Calculated properties

V2Fe [P-3m1], at 2.5 GPa by r²SCAN → relative volume change -1.023 %
MgSc2Pd3 [P4/mmm, no. 123], at 5 GPa by r²SCAN → relative volume change -4.010 %
ZnHfN2 [P3m1], at 5 GPa by r²SCAN → relative volume change -2.294 %
bismuth oxyselenide [I4/mmm, no. 139], at 5 GPa by r²SCAN → relative volume change -5.059 %
Na3HgF6 [R3, no. 146], at 12 GPa by r²SCAN → relative volume change -18.10 %
CaCd2ZnSe4 [R3m, no. 160], at 4 GPa by HSE06 → relative volume change -7.137 %
La2Zr2O5Te2 [I4/mmm, no. 139], at 6 GPa by HSE06 → relative volume change -9.098 %
boron subphosphide [R-3m, no. 166], at 5 GPa by PBEsol → relative volume change -2.309 %
CrFe2Pd2 [I4/mmm], at 3 GPa by r²SCAN (remark: doubtful) → relative volume change -2.012 %
Cs2PbF6 [P-3m1, no. 164], at 4.5 GPa by r²SCAN → relative volume change -11.83 %
gallium mononitride [P4_2/mnm, no. 136], at 4 GPa by r²SCAN → relative volume change -2.056 %
La6MoO12 [R-3], at 2 GPa by r²SCAN → relative volume change -1.474 %
SnGe4C [I-4m2, no. 119], at 2 GPa by r²SCAN → relative volume change -2.369 %
actinium sesquioxide [P-3m1, no. 164], at 8 GPa by HSE06 → relative volume change -6.678 %
YWN3 [R3c, no. 161], at 5 GPa by r²SCAN → relative volume change -2.625 %
Ga3AlB3N7 [R3m], at 4 GPa by r²SCAN → relative volume change -1.610 %